First-principles data

Calculations on cubic SrTiO3(110) on top of cubic CdSe(110), fit 2 with r2SCAN+rVV10 with HSE06 band edges yield a VBM of SrTiO3 relative to CdSe of -1.69 eV and a CBM of SrTiO3 relative to CdSe of 0.260 eV.
Calculations on GaSe on PbI2 with r2SCAN+rVV10 with HSE06 band edges yield a CBM of GaSe relative to PbI2 of 0.896 eV.
With r2SCAN+rVV10, we obtain for cubic KHgF3(110) with a cubic RbCaF3(110) overlayer a work of separation of 1.01 J m⁻², a minimum atom–atom distance between film and substrate of 2.23 Å and an interfacial dipole of -0.173 eV.
With r2SCAN meta-GGA, we obtain for RhIr3 (I4/mmm) a work of adhesion on sapphire(0001) (r2SCAN) of 1.36 J m⁻², an interface energy γ_int on (0001) sapphire from r²SCAN of 3.01 J m⁻² and a wetting ratio on sapphire(0001) (r2SCAN) of 0.27.
Calculations on trigonal ZrS2(0001) with a cubic Ag(111) overlayer with r2SCAN+rVV10 (remark: this method failed a lab check: work of separation) yield a work of separation of 0.803 J m⁻².
With r2SCAN+rVV10 with HSE06 band edges, we obtain for orthorhombic TaVO5(100) on top of rhombohedral MgAl2Se4(0001) a VBM of TaVO5 relative to MgAl2Se4 of -3.05 eV and a CBM of TaVO5 relative to MgAl2Se4 of -1.51 eV.
Calculations on a WSi2/SiGe(001) Schottky junction with r2SCAN with HSE06 band edges yield a Schottky barrier height for electrons of 0.670 eV and a Schottky barrier height for holes of 0.365 eV.
Calculations on Bi3Zr deposited on Al2O3 with r2SCAN with HSE06 band edges (remark: a learned potential made the glass; doubtful) yield a Schottky barrier height for holes of 4.20 eV.